r2SCAN+rVV10 run on (NF3)(CF4) (R3m, No. 160) finished: density = 2.12 g cm⁻³, ΔE vs. competing phases = 13 meV atom⁻¹, cohesive energy Ec = 3.42 eV per atom
r2SCAN+rVV10 run on BiTiSe2 (R-3m) finished: density = 7.10 g cm⁻³, ΔE vs. competing phases = 66 meV atom⁻¹, cohesive energy Ec = 4.13 eV per atom, N(EF) = 0.53 per eV per atom
r2SCAN+rVV10 run on B2 HfCo (Pm-3m) finished: density = 12.53 g cm⁻³, ΔE vs. competing phases = -169 meV atom⁻¹, cohesive energy Ec = 6.25 eV per atom, N(EF) = 0.38 per eV per atom
r²SCAN run on lithium magnesium zirconium nitride (Li4MgZr15N20) (I4/m, No. 87) finished: density = 6.10 g cm⁻³, ΔE vs. competing phases = 8 meV atom⁻¹, cohesive energy Ec = 6.50 eV per atom, N(EF) = 0.17 per eV per atom
r2SCAN+rVV10 run on magnesium ruthenium boride (MgRu3B4) (P63/m, No. 176) finished: density = 7.63 g cm⁻³, ΔE vs. competing phases = 118 meV atom⁻¹, cohesive energy Ec = 6.10 eV per atom, N(EF) = 0.28 per eV per atom
GGA-PBEsol run on MgTi2WN4 (P63/mmc) finished: density = 7.77 g cm⁻³, ΔE vs. competing phases = 239 meV atom⁻¹, N(EF) = 0.74 per eV per atom
r²SCAN run on CaZn2Si4As6 (P3, No. 143) finished: density = 3.84 g cm⁻³, cohesive energy Ec = 3.29 eV per atom
r²SCAN run on Hf2NbCu (P4/mmm) finished: density = 11.62 g cm⁻³, cohesive energy Ec = 5.77 eV per atom, N(EF) = 1.046 per eV per atom
r²SCAN run on Li16Cu32GaGe3Si12 (I4mm, No. 107) finished: density = 6.07 g cm⁻³, ΔE vs. competing phases = 54 meV atom⁻¹, cohesive energy Ec = 3.62 eV per atom, N(EF) = 0.21 per eV per atom
r²SCAN run on Ta5GaSn2 intermetallic (I4/mcm, No. 140) finished: density = 13.91 g cm⁻³, ΔE vs. competing phases = 25 meV atom⁻¹, cohesive energy Ec = 6.23 eV per atom, N(EF) = 0.57 per eV per atom
r²SCAN run on Na4Zn3(AsO4)3Cl (P-43n, No. 218) finished: density = 3.19 g cm⁻³, ΔE vs. competing phases = 8 meV atom⁻¹, cohesive energy Ec = 4.03 eV per atom
r²SCAN run on ScTaCo2BiSb (I-4) finished: density = 10.20 g cm⁻³, ΔE vs. competing phases = 66 meV atom⁻¹, cohesive energy Ec = 4.78 eV per atom